Simulation summary

Compound	System	Theory	Remark	Result
amorphous In-Ga-Zn oxide (In:Ga:Zn = 3:1:1)	In atom (bonded to 5 O; 2.67 Å from the defect) at an O vacancy holding two H (charge +2; as one H on metal and a hydroxyl; the missing O was bonded to 1 In and 2 Ga; nearest metals Ga at 1.9 Å, Ga at 2.2 Å, In at 2.8 Å, In at 3.4 Å and In at 3.5 Å)	LAK on r2SCAN geometries	such values missed their lab check, which had only other elements; a learned potential made the glass	¹¹⁵In NMR quadrupolar coupling parameter C_Q -271 MHz
amorphous multicomponent oxide with In, Ga and Zn cations in a mole ratio of 2:3:1	In atom (bonded to 5 O and 1 H; to 6 O without the defect; 2.33 Å from the defect) at an O vacancy holding one H (charge +1; as H on metal; the missing O was bonded to 1 In, 2 Ga and 1 Zn; nearest metals Ga at 2.0 Å, Zn at 2.1 Å, In at 2.3 Å, Ga at 2.4 Å and Ga at 3.4 Å)	HSE06 on r2SCAN geometries	such values missed their lab check, which had only other elements; a learned potential made the glass; includes a lasting rearrangement of the glass	¹¹⁵In NMR quadrupolar coupling parameter C_Q 354 MHz
In-Ga-O in the amorphous phase (In:Ga at. ratio 2:1)	In atom (bonded to 6 O at 2.14 to 2.35 Å), quenched structure 8, no defects	LAK on r2SCAN geometries	such values missed their lab check, which had only other elements; a learned potential made the glass; the sign means little, as η is near 1	¹¹⁵In NMR quadrupolar coupling parameter C_Q 175 MHz
amorphous multicomponent oxide with In, Ga and Zn cations in a mole ratio of 2:1:1	In atom (bonded to 4 O; 3.14 Å from the defect) at interstitial H (charge -1; as a hydroxyl; nearest metals Zn at 2.6 Å, In at 2.7 Å, In at 3.0 Å, In at 3.1 Å and In at 3.1 Å)	DFT (r2SCAN)	such values missed their lab check, which had only other elements; a learned potential made the glass; metals trap two of the electrons, and in HSE06 such forms are almost never as stable as charge +1; includes a lasting rearrangement of the glass	¹¹⁵In NMR quadrupolar coupling parameter C_Q 259 MHz; asymmetry parameter of the nuclear quadrupole interaction 0.51